Computed values

Q: What does r²SCAN+D3(BJ) give for α-arsenic(II) sulfide?
A: The minimum distance from S to its nearest neighbors is 2.236 angstrom and the maximum distance from S to its first-shell neighbors is 2.252 angstrom.

Q: What does SCAN give for sulphur (S) [P3221, no. 154] (P = 3 GPa)?
A: The hole effective mass (harmonic mean over directions) is 0.535 m_0.

Task: estimate the r2SCAN result for Co2OS [P-6m2, no. 187] (P = 10 GPa).
Answer: density of states within about 0.2 eV of the Fermi energy 0.454 states/eV per atom and mean Fermi speed 2.279 10⁵ m/s

Q: What does PBEsol give for ordered Ta0.25Nb0.75C [Pm-3m, no. 221]?
A: The density of states within about 0.2 eV of the Fermi energy is 0.351 states/eV per atom.

Q: What does r2SCAN give for wurtzite InAs [P63mc]?
A: The E_form is -0.39 eV per atom.
As measured, InAs (F-43m) has a formation enthalpy of -58.6 kJ/mol (298 K).

Task: estimate the revTPSS result for ZrAl [P4/mmm, no. 123] (ε_[001] = -1.6%, uniaxial).
Answer: volume 18.8 Å^3/atom

Q: What does PBE give for an atomically thin sheet of HfSTe (biaxially strained in plane by +2.4%) (remark: without LO-TO splitting)?
A: The top zone-centre optical mode is 269 1/cm.

Q: What does PBEsol give for Ti6IrCu [Pm-3, no. 200]?
A: The E_form is -0.32 eV per atom.

Q: What does PBEsol give for ordered Ba0.5Sr0.5RuO3 [Imm2, no. 44] (+3% strain along the [010] axis, no transverse cell relaxation)?
A: The magnetic moment is 0.34 μB per atom.

Task: estimate the r2SCAN result for Y2Sc5N7 [R-3m].
Answer: theoretical direct gap Eg,dir 1.090 eV

Q: What does PBE give for Sr2HfTiO6 [Pmm2] (-1% uniaxial strain along [010]) (remark: doubtful)?
A: The hole effective mass (harmonic mean over directions) is 1.292 m_0.

Q: What does r2SCAN give for HfZr2N3 [Cmcm] (remark: doubtful)?
A: The density of states within about 0.4 eV of the Fermi energy is 0.300 states/eV per atom.

Q: What does HSE06+D3(BJ) give for ScCl3 [R-3] (+4.5% biaxial strain in the (0001) plane)?
A: The theoretical direct gap Eg,dir is 5.335 eV.

Q: What does PBE give for PbZnSSe [Pmm2]?
A: The me* is 0.32 m_0.

Task: estimate the LDA result for AlAg [R-3m].
Answer: volume 15.7 Å^3/atom

Q: What does vdW-DF-C09 give for Ag3Cu3Sn2 [Pm, no. 6] (-0.75% isotropic strain within the (001) plane)?
A: The density of states within about 0.2 eV of the Fermi energy is 0.226 states/eV per atom.